DFT results

HSEsol gives TaSe2 [R-3m] a computed band gap of 0.00 eV. When TaSe2 (2H, P63/mmc) is measured, the band gap is 0 eV (a metal, no gap).
M06-SX predicts that Be2CuInS4 [I-42m] (on the lattice of Be2CuGaS4) has a computed band gap of 3.41 eV.
HSE12 predicts that Zr2InN [P6_3/mmc, No. 194] (+2% biaxial strain in the (11-20) plane) has a density of states within about 0.2 eV of the Fermi level of 0.322 states/eV per atom, an energy relative to the unstrained cell of 12.72 meV/atom and a mean in-plane stress, positive in tension of 5.726 GPa.
AM05 predicts that RhNiCu [P4mm, No. 99] (remark: doubtful: it includes the strain energy of another functional's geometry) has an energy of formation of 0.11 eV per atom.
DFT-r2SCAN gives TaW3Mo4 [Pmm2, No. 25] a density of states within about 0.2 eV of the Fermi level of 0.441 states/eV per atom.
DFT-PBEsol gives Ba2LaNbO6 [I4/m] a lowest optical phonon at the zone centre (negative if imaginary) of -51.77 cm⁻¹.
DFT-PBEsol predicts that Ba2LiAuO4 [P4/mmm, No. 123] (remark: without LO-TO splitting) has a top optical phonon of 580 cm⁻¹.
PET-MAD-S 1.6 (machine-learned potential) predicts that SrMgPdGe2 [I-4m2, No. 119] has an energy of formation of -0.64 eV per atom.
DFT-PBEsol predicts that KAsO3 (potassium metaarsenate) [R-3, No. 148] has a bulk modulus of 81 GPa.
PET-OMat-S (machine-learned potential) predicts that LaMgNi2Ga2 [P-3m1, No. 164] has a shear modulus (Hill average) of 36.26 GPa, a Young's modulus (Hill average) of 94.58 GPa, an elastic constant C11 of 146.7 GPa, an elastic constant C12 of 54.27 GPa, an elastic constant C13 of 52.10 GPa and an elastic constant C33 of 118.2 GPa.
MACE-MPA-0 (machine-learned potential) gives Nb4N2PAs [P-6m2, No. 187] a bulk modulus of 273 GPa.
r2SCAN+D3(BJ)-ATM gives CsIrTe2 [P-3m1, No. 164] (remark: without LO-TO splitting) a top optical phonon of 177 cm⁻¹.
DFT-r2SCAN gives RbSnP [R3m, No. 160] a hole mass (harmonic mean over directions) of 0.403 m_e.
DFT-r2SCAN gives TiAuIn [P6_3/mmc, No. 194] a density of 10.79 g/cm³, a mean distance to the nearest neighbour of 2.775 Å, a lattice constant a of 4.654 Å, a lattice constant c of 5.899 Å and a mean distance from the Au site to its 11 nearest neighbours of 2.941 Å.
DFT-PBEsol gives MnFe2Al3 [P4/mmm] a density of states within about 0.2 eV of the Fermi level of 0.956 states/eV per atom, a spin polarisation near the Fermi level of -68.61 %, a shear modulus (Hill average) of 100.4 GPa, a Young's modulus (Hill average) of 253.0 GPa, an elastic constant C11 of 257.6 GPa and an elastic constant C12 of 131.9 GPa.
r2SCAN+D3(BJ)-ATM+SOC gives Au3Zn2Al [Cmmm] a density of states within about 0.2 eV of the Fermi level of 0.208 states/eV per atom.
DFT-PBEsol gives NaAlSiSe4 [I-4] (remark: without LO-TO splitting) a top optical phonon of 415 cm⁻¹.
PET-OMat-S (machine-learned potential) predicts that FeCoSnSi3 [C2, No. 5] has an energy of formation of -0.10 eV per atom.
DFT-r2SCAN gives GaNbO4 (gallium orthoniobate) [Cmcm, No. 63] a lowest optical phonon at the zone centre (negative if imaginary) of 132.8 cm⁻¹, a mean electronic relative permittivity of 3.873 and a long-wavelength refractive index (mean over directions) of 1.968.
DFT-PBEsol gives LaSc2Zn [P4/mmm, No. 123] (remark: without LO-TO splitting) a top optical phonon of 185 cm⁻¹.
DFT-r2SCAN gives Fr2KTl3Cl6 [Amm2, No. 38] an energy of formation of -1.65 eV per atom.
DFT-PBEsol gives Ruddlesden–Popper Sr3Ti2O7 (remark: without LO-TO splitting) a top optical phonon of 681 cm⁻¹.
DFT-r2SCAN gives Y2CuIn [Fm-3m, No. 225] (remark: doubtful: two programs disagree under PBEsol) a mean Grüneisen parameter at 300 K of 1.913.
DD-RSH-CAM gives GaAlSTeSe [P1, No. 1] a computed band gap of 3.30 eV.